Relaxed structures from a DFT study of interstitial O near the interface of SiO2 on Si(001)

They can include metastable forms and reference structures, such as a clean host or a free molecule. Learned potentials proposed many of the starting structures, and made any amorphous part.

A periodic cell (H6O87Si166, charge +1, net moment 1 μB), relaxed in HSE06:
259
Lattice="12.1738 0 0 0 12.1738 0 -0.3008 0.1299 29.8115" pbc="T T T"
O 5.97 6.081 0.149
O 0.955 8.333 0.051
Si 9.357 11.261 0.15
O 3.811 1.382 0.279
Si 2.451 8.956 0.421
O 10.408 10.097 0.524
Si 2.259 0.93 0.576
Si 5.294 1.922 0.726
Si 4.48 5.561 0.652
Si 7.458 6.624 0.704
Si 11.712 7.683 0.659
Si 7.113 10.575 0.662
Si 11.889 3.912 0.772
Si 9.544 3.29 0.939
O 9.868 0.307 1.064
Si 2.313 10.984 1.723
Si 3.506 7.344 1.851
Si 6.106 0.079 1.963
Si 1.098 2.44 1.987
Si 12.086 5.874 2.022
Si 7.191 8.597 1.963
Si 10.893 9.435 1.959
Si 4.809 3.743 2.094
Si 8.399 4.973 2.074
Si 9.645 1.399 2.259
Si 0.503 10.418 3.191
Si 4.162 11.563 3.172
Si 2.906 3.147 3.335
Si 1.751 6.648 3.279
Si 5.31 8.014 3.261
Si 6.625 4.288 3.437
Si 10.231 5.562 3.417
Si 9.023 9.095 3.36
Si 7.788 0.691 3.471
Si 11.566 1.788 3.482
Si 3.529 1.224 4.586
Si 1.108 8.553 4.571
Si 10.855 3.684 4.722
Si 2.34 4.92 4.746
Si 5.966 6.181 4.663
Si 4.734 9.805 4.655
Si 8.424 10.963 4.7
Si 7.183 2.486 4.818
Si 9.629 7.348 4.79
Si 12.105 12.11 4.751
Si 1.758 0.615 6.035
Si 5.305 1.841 6.041
Si 11.501 7.978 6.038
Si 2.909 9.162 5.992
Si 6.572 10.371 6.031
Si 9.041 3.081 6.1
Si 0.496 4.314 6.068
Si 4.175 5.534 6.055
Si 7.773 6.736 6.075
Si 10.239 11.562 6.07
Si 9.643 1.236 7.416
Si 1.115 2.459 7.384
Si 4.742 3.681 7.397
Si 8.398 4.909 7.433
Si 12.069 6.144 7.41
Si 3.537 7.358 7.394
Si 7.173 8.556 7.422
Si 10.854 9.759 7.437
Si 2.333 10.971 7.398
Si 5.956 12.199 7.393
Si 7.788 0.645 8.738
Si 11.464 1.869 8.756
Si 2.923 3.085 8.752
Si 6.562 4.282 8.764
Si 10.239 5.53 8.763
Si 1.722 6.734 8.758
Si 5.356 7.943 8.778
Si 9.011 9.135 8.774
Si 0.502 10.405 8.77
Si 4.14 11.582 8.76
Si 12.067 0.064 10.125
Si 3.524 1.252 10.102
Si 7.188 2.467 10.111
Si 10.865 3.703 10.117
Si 2.332 4.906 10.117
Si 5.947 6.099 10.139
Si 1.089 8.555 10.097
Si 4.746 9.771 10.123
Si 8.394 10.988 10.081
Si 9.602 7.308 10.152
Si 5.35 1.858 11.448
Si 9.015 3.111 11.448
Si 2.906 9.148 11.449
Si 10.21 11.607 11.425
Si 1.707 0.678 11.495
Si 0.534 4.288 11.483
Si 4.127 5.508 11.519
Si 7.772 6.683 11.516
Si 11.452 7.93 11.468
Si 6.574 10.406 11.454
Si 5.955 0.056 12.818
Si 9.597 1.27 12.756
Si 4.752 3.652 12.842
Si -0.056 6.113 12.825
Si 7.142 8.563 12.78
Si 10.799 9.773 12.761
Si 2.287 10.971 12.77
Si 1.139 2.499 12.906
Si 8.395 4.859 12.912
Si 3.486 7.356 12.854
Si 11.394 1.858 14.125
Si 8.953 9.207 14.105
Si 0.455 10.341 14.103
Si 4.099 11.565 14.118
Si 7.774 0.764 14.15
Si 10.312 5.519 14.17
Si 5.323 8.008 14.16
Si 3.013 3.037 14.303
Si 6.52 4.237 14.272
Si 1.711 6.717 14.286
Si 9.691 7.412 15.413
Si 8.337 11.078 15.404
Si 12.015 12.176 15.413
Si 10.687 3.609 15.523
Si 5.975 6.205 15.46
Si 4.719 9.809 15.548
Si 3.554 1.109 15.607
Si 2.565 4.943 15.627
Si 1.023 8.578 15.579
Si 7.035 2.386 15.743
O 11.897 3.614 16.635
Si 7.92 6.618 16.645
Si 6.418 10.929 16.746
Si 10.23 11.445 16.719
Si 1.724 0.19 16.79
Si 8.737 3.554 16.87
Si 11.206 8.47 16.881
Si 2.779 9.434 16.864
Si 5.483 1.009 16.991
Si 4.352 5.651 17.022
O 8.212 5.086 17.128
Si 1.004 4.403 17.218
O 10.685 9.962 17.236
O 2.252 10.907 17.348
H 4.822 4.424 17.731
O 0.553 5.875 17.703
H 9.975 0.146 17.891
O 7.816 7.651 17.894
O 1.242 1.009 18.104
O 6.897 10.185 18.137
O 3.058 8.493 18.186
O 9.168 3.109 18.382
O 11.266 7.83 18.374
O 1.511 3.594 18.524
Si 4.14 7.37 18.672
Si 7.027 8.717 18.809
O 10.438 5.399 18.922
Si 11.717 6.368 18.863
O 5.528 8.147 18.971
Si 1.714 2.128 19.164
Si 4.717 1.2 19.265
O 3.295 1.972 19.424
Si 9.691 4.114 19.552
O 4.504 11.871 19.87
O 3.741 6.752 20.14
O 5.768 2.019 20.175
O 0.355 6.405 20.229
O 7.844 8.85 20.188
O 10.771 3.315 20.408
O 8.468 4.662 20.433
O 0.827 1.932 20.499
H 2.191 11.067 20.566
O 6.109 5.739 20.767
O 8.721 11.148 21.142
Si 3.528 11.345 21.086
O 10.651 0.814 21.198
O 8.102 1.497 21.164
Si 11.559 2.163 21.189
H 2.399 8.009 21.178
Si 4.738 6.346 21.379
Si 6.628 2.019 21.541
Si 7.308 4.938 21.499
Si 8.102 9.711 21.535
Si 9.164 0.412 21.704
Si 0.504 7.003 21.71
O 4.138 10.006 21.746
O 1.677 8.101 21.803
O 6.747 3.536 22.076
O 11.287 7.701 22.102
O 3.45 0.321 22.222
O 5.094 7.657 22.241
O 4.036 5.207 22.277
O 6.683 9.835 22.281
O 9.14 9.036 22.549
Si 5.233 9.22 22.619
O 5.926 1.111 22.692
O 11.768 2.687 22.701
O 0.761 5.724 22.662
O 7.789 5.836 22.758
Si 4.391 1.14 23.238
O 3.916 2.675 23.179
O 9.976 4.595 23.229
O 9.065 0.463 23.318
Si 10.344 8.262 23.264
Si 3.889 4.229 23.558
Si 11.005 3.522 23.852
Si 8.944 5.657 23.875
O 9.704 7.053 24.136
O 2.466 4.514 24.246
Si 1.083 5.314 24.177
O 5.022 9.407 24.22
O 11.234 9.178 24.263
O 11.331 0.252 24.501
Si 9.874 0.928 24.624
O 4.27 0.473 24.718
O 10.103 2.521 24.738
O -0.073 4.318 24.734
O 5.041 4.528 24.662
O 1.721 12.002 25
O 1.164 6.656 25.056
O 4.802 7.055 25.183
O 8.371 5.113 25.277
Si 5.445 8.501 25.495
Si 0.246 12.155 25.643
O 7.068 8.493 25.667
Si 3.11 0.117 25.791
O 9.097 0.463 25.94
Si 4.936 5.604 25.864
Si 11.18 9.384 25.874
O 9.598 9.422 26.184
O -0.229 10.75 26.329
Si 1.133 7.376 26.493
O 2.268 8.528 26.529
O 0.332 1.308 26.609
O 11.88 8.135 26.648
Si 8.075 9.274 26.672
O 2.926 1.4 26.773
Si 7.742 5.075 26.754
O 3.669 5.21 26.766
O 6.262 5.712 26.766
O 7.471 10.767 26.847
O 3.325 11.017 26.759
O 4.818 8.984 26.913
O 7.475 3.557 27.221
Si 8.293 12.109 27.212
Si 3.324 9.491 27.277
Si 1.569 1.928 27.488
O 1.399 6.213 27.61
O 1.745 3.549 27.656
O 7.279 1.044 27.783
Si 2.479 5.003 27.822
O 8.71 5.897 27.768
O 8.15 8.491 28.085
Si 7.285 2.519 28.43
O 9.321 11.745 28.406
Si 8.724 7.157 28.812
O 1.281 1.221 28.922
O 3.002 9.398 28.868
H -0.182 4.274 29.176
H 6.02 10.494 29.236
O 5.891 2.598 29.272
O 3.17 5.168 29.283
O 8.543 2.805 29.396
O 10.251 7.419 29.358

A periodic cell (H6O86Si166), relaxed in r2SCAN:
258
Lattice="12.1738 0 0 0 12.1738 0 -0.3008 0.1299 29.8115" pbc="T T T"
O 0.965 8.334 0.009
O 5.968 6.076 0.115
Si 9.344 11.254 0.125
O 3.803 1.389 0.227
Si 2.46 8.96 0.409
Si 2.251 0.928 0.55
O 10.397 10.087 0.488
Si 4.478 5.56 0.647
Si 11.726 7.684 0.641
Si 7.099 10.569 0.639
Si 5.283 1.923 0.707
Si 11.893 3.911 0.743
Si 7.456 6.62 0.686
Si 9.546 3.283 0.907
O 9.865 0.299 1.04
Si 2.307 10.986 1.692
Si 3.506 7.345 1.832
Si 6.098 0.08 1.938
Si 7.189 8.591 1.944
Si 10.893 9.434 1.933
Si 1.097 2.434 1.96
Si 8.398 4.963 2.049
Si 12.086 5.872 1.993
Si 4.805 3.738 2.076
Si 9.643 1.396 2.238
Si 0.495 10.421 3.176
Si 4.154 11.562 3.159
Si 2.9 3.143 3.324
Si 1.748 6.644 3.268
Si 5.308 8.009 3.253
Si 9.023 9.094 3.344
Si 6.622 4.282 3.421
Si 10.23 5.556 3.399
Si 7.784 0.689 3.452
Si 11.562 1.785 3.466
Si 3.518 1.22 4.574
Si 1.099 8.549 4.554
Si 4.725 9.801 4.641
Si 10.851 3.68 4.71
Si 2.337 4.918 4.733
Si 5.963 6.173 4.653
Si 8.416 10.959 4.686
Si 12.098 12.11 4.738
Si 7.176 2.48 4.804
Si 9.624 7.341 4.775
Si 1.751 0.61 6.032
Si 5.299 1.832 6.035
Si 11.495 7.97 6.033
Si 2.901 9.153 5.987
Si 6.564 10.363 6.026
Si 9.034 3.072 6.095
Si 0.494 4.307 6.063
Si 4.169 5.526 6.054
Si 7.768 6.727 6.07
Si 10.232 11.556 6.065
Si 9.633 1.227 7.417
Si 1.11 2.453 7.386
Si 4.733 3.671 7.397
Si 8.39 4.899 7.433
Si 12.065 6.134 7.409
Si 3.53 7.349 7.396
Si 7.161 8.544 7.419
Si 10.844 9.751 7.435
Si 2.322 10.963 7.393
Si 5.945 12.188 7.392
Si 7.779 0.632 8.745
Si 11.46 1.856 8.76
Si 2.918 3.069 8.768
Si 6.55 4.271 8.772
Si 10.232 5.518 8.768
Si 1.716 6.72 8.769
Si 5.346 7.936 8.791
Si 8.999 9.12 8.774
Si 0.497 10.391 8.774
Si 4.13 11.569 8.766
Si 12.062 0.051 10.133
Si 3.514 1.232 10.126
Si 7.169 2.453 10.122
Si 10.857 3.69 10.126
Si 2.329 4.891 10.138
Si 1.084 8.544 10.112
Si 4.73 9.764 10.141
Si 8.376 10.966 10.087
Si 5.936 6.087 10.157
Si 9.596 7.296 10.162
Si 10.203 11.576 11.421
Si 1.699 0.647 11.527
Si 5.339 1.843 11.483
Si 9.003 3.09 11.457
Si 0.526 4.268 11.504
Si 7.764 6.67 11.532
Si 11.445 7.916 11.481
Si 2.895 9.137 11.478
Si 6.558 10.399 11.474
Si 4.117 5.498 11.554
Si 9.571 1.229 12.748
Si -0.056 6.101 12.844
Si 7.12 8.551 12.797
Si 10.797 9.76 12.782
Si 2.263 10.94 12.828
Si 1.122 2.472 12.936
Si 4.739 3.639 12.886
Si 8.397 4.838 12.929
Si 3.473 7.351 12.897
Si 5.947 12.218 12.866
Si 11.366 1.777 14.116
Si 8.935 9.207 14.096
Si 7.785 0.75 14.2
Si 10.321 5.484 14.184
Si 5.314 7.998 14.2
Si 0.431 10.291 14.174
Si 4.086 11.553 14.162
Si 6.526 4.224 14.304
Si 1.687 6.721 14.329
Si 2.985 3.038 14.352
Si 9.658 7.4 15.373
Si 10.706 3.537 15.501
Si 5.961 6.183 15.502
Si 8.338 11.049 15.453
Si 11.988 12.13 15.476
Si 4.701 9.794 15.605
Si 3.54 1.109 15.651
Si 2.527 4.958 15.683
Si 0.964 8.526 15.696
Si 7.079 2.402 15.804
O 11.986 3.374 16.542
Si 7.913 6.642 16.644
Si 1.707 0.184 16.836
Si 6.409 10.928 16.786
Si 10.225 11.353 16.803
Si 8.809 3.598 16.914
Si 2.752 9.42 16.911
Si 5.497 1.024 17.007
Si 11.092 8.343 16.96
Si 4.331 5.649 17.065
Si 0.933 4.33 17.211
O 8.325 5.15 17.192
O 10.654 9.865 17.357
O 2.24 10.901 17.403
O 0.166 5.675 17.667
H 4.786 4.428 17.799
O 7.808 7.691 17.889
H 9.964 12.233 17.972
O 1.223 0.993 18.163
O 6.899 10.224 18.202
O 3.047 8.502 18.255
O 9.36 3.243 18.416
O 10.891 7.567 18.395
O 1.496 3.595 18.541
Si 4.151 7.385 18.7
Si 7.038 8.739 18.838
Si 11.377 6.103 18.913
O 5.536 8.168 19.013
Si 1.72 2.132 19.191
Si 4.743 1.238 19.264
O 3.303 1.977 19.433
Si 9.877 4.335 19.537
O 4.575 11.902 19.881
O 5.752 2.112 20.182
O 0.169 6.272 20.193
O 3.763 6.756 20.173
O 7.869 8.849 20.218
O 8.606 4.886 20.385
O 10.861 3.463 20.472
H 2.233 11.126 20.537
O 0.866 1.975 20.552
O 6.163 5.776 20.74
H 2.377 7.827 21.026
O 8.095 1.462 21.065
Si 3.569 11.375 21.072
O 10.666 0.9 21.157
Si 11.59 2.24 21.212
O 8.819 11.142 21.159
Si 4.801 6.374 21.387
Si 6.675 2.074 21.506
Si 7.412 5.027 21.453
Si 0.438 6.946 21.628
O 1.623 8.036 21.59
Si 8.134 9.732 21.552
Si 9.195 0.449 21.666
O 4.146 10.019 21.734
O 6.915 3.589 22.01
O 11.265 7.7 22.085
O 3.503 0.349 22.213
O 5.173 7.693 22.234
O 4.112 5.238 22.299
O 6.7 9.923 22.268
O 0.75 5.718 22.636
O 9.119 9.029 22.605
Si 5.264 9.263 22.607
O 5.975 1.199 22.691
O 7.836 5.918 22.744
O 11.785 2.696 22.751
Si 4.434 1.18 23.229
O 3.926 2.708 23.175
O 9.978 4.6 23.244
O 9.077 0.566 23.279
Si 10.361 8.267 23.277
Si 3.916 4.259 23.571
Si 11.02 3.547 23.89
Si 8.961 5.686 23.886
O 2.483 4.563 24.235
Si 1.091 5.352 24.163
O 9.758 7.057 24.181
O 11.27 9.198 24.248
O 5.039 9.441 24.209
O 11.337 0.259 24.465
Si 9.888 0.958 24.611
O 4.307 0.499 24.705
O 5.064 4.528 24.689
O 10.133 2.545 24.795
O -0.059 4.365 24.756
O 1.171 6.709 25.021
O 1.745 12.02 24.968
O 4.812 7.068 25.144
O 8.341 5.131 25.263
Si 5.462 8.512 25.472
O 7.089 8.487 25.631
Si 0.264 12.179 25.606
Si 3.135 0.134 25.768
O 9.097 0.448 25.904
Si 4.943 5.633 25.868
Si 11.195 9.412 25.861
O 9.608 9.453 26.153
O -0.208 10.779 26.312
Si 1.14 7.405 26.476
O 2.284 8.55 26.506
O 0.343 1.341 26.56
O 11.887 8.163 26.644
Si 8.085 9.28 26.646
O 2.939 1.418 26.75
O 3.354 11.029 26.733
Si 7.732 5.095 26.752
O 3.663 5.257 26.757
O 6.262 5.762 26.782
O 7.459 10.767 26.814
O 4.841 8.985 26.898
O 7.45 3.574 27.2
Si 8.284 12.11 27.181
Si 3.346 9.504 27.264
Si 1.576 1.944 27.465
O 1.749 3.565 27.625
O 1.388 6.23 27.587
O 7.266 1.052 27.735
Si 2.472 5.024 27.812
O 8.726 5.901 27.754
O 8.162 8.497 28.057
Si 7.274 2.522 28.405
O 9.311 11.746 28.377
Si 8.732 7.164 28.803
O 1.271 1.221 28.887
O 3.02 9.406 28.852
H -0.18 4.277 29.145
O 5.882 2.604 29.247
H 6.012 10.485 29.207
O 3.157 5.172 29.274
O 10.265 7.427 29.328
O 8.549 2.789 29.358
